[LDA] WS2 in P6_3/mmc, 2D sheet, 3 layers thick: cleaving energy = 0.20 J m⁻²
[PBE+D3] ordered InP0.5Sb0.5 in P3m1, substitutional tellurium impurity at the antimony site (Te_{Sb}), 1/9 substitution (remark: doubtful: it includes the strain energy of another functional's geometry): energy of substitution = -0.23 eV
[PET-OMat-S (machine-learned potential)] VCoSi in Pnma: enthalpy of formation = -0.59 eV per atom
[PBE+D3(BJ)] Sn3S5Se in P3m1, substitutional phosphorus impurity at the selenium site (P_{Se}), 1/4 substitution (remark: doubtful: the moment doesn't fit the electron count, so bands are partly filled on this k-mesh): calculated widest gap in the density of states around EF = 0.460 eV, calculated occupied-unoccupied gap = 0.000 eV
[PBE] MnP-type PdGe (010) in Pnma, 5.4 Å thick film: surface energy γ = 1.01 J m⁻²
[PBEsol] HfTa2O6 in P-3m1: density of electronic states g(E) within roughly 0.2 eV on either side of the Fermi level = 0.283 states/eV per atom
[PET-OMat-S+D3(BJ) (machine-learned potential)] cubic perovskite rubidium cadmium fluoride, K substituting for Rb, 1 out of 8: energy of substitution = 0.12 eV
[PBE] Al2Cu in P-3m1, neutral antisite aluminum on the copper sublattice (Al_{Cu}), 27-atom supercell, Al-rich conditions (remark: doubtful: it includes the strain energy of another functional's geometry): formation energy E_f = 0.33 eV
[PBE+D3(BJ)] HfTaSe3Te in Pm: density of electronic states g(E) within roughly 0.4 eV on either side of the Fermi level = 0.412 states/eV per atom
[PET-MAD-S 1.6+D3(BJ) (machine-learned potential)] 2H-SnS2 in P-3m1: V/N = 22.9 Å^3/atom
[optB88-vdW] NbAsP in C2/m: density of electronic states g(E) within roughly 0.4 eV on either side of the Fermi level = 0.165 states/eV per atom
[HSE06] Mg2FeNiF8 in Immm: largest local magnetic moment (spin contribution) = 3.735 μB